DFT results

Crystal  Space group  Method  Result
C₂₈H₃₂Br₂CuN₈O₂  P1̄, No. 2  r2SCAN+rVV10  electrons per atom (filled shells, N 2p) 3.3; band centre from the valence band top (filled shells, N 2p) -5.27 eV; electrons per atom (filled shells, H 1s) 0.6; band centre from the valence band top (filled shells, H 1s) -6.26 eV; electrons per atom (filled shells, Cu 3d) 9.3; band centre from the valence band top (filled shells, Cu 3d) -1.87 eV
ZrP₂Se₆  R3, No. 146  r2SCAN+rVV10  electrons per atom (filled shells, Zr 4d) 2.6; electrons per atom (filled shells, P 3p) 3.0; electrons per atom (filled shells, Se 4p) 4.4; band centre from the valence band top (filled shells, Se 4p) -2.09 eV
PbTeS₃  Pnma, No. 62  r2SCAN+rVV10  electrons per atom (filled shells, Pb 6s) 1.9; band centre from the valence band top (filled shells, Pb 6s) -7.07 eV; electrons per atom (filled shells, Pb 6p) 1.5; electrons per atom (filled shells, Te 5s) 1.9; band centre from the valence band top (filled shells, Te 5s) -11.35 eV; electrons per atom (filled shells, Te 5p) 3.0
AuAsF₆  Ia3̄, No. 206  r2SCAN  electrons per atom (filled shells, F 2p) 5.5; band centre from the valence band top (filled shells, F 2p) -4.62 eV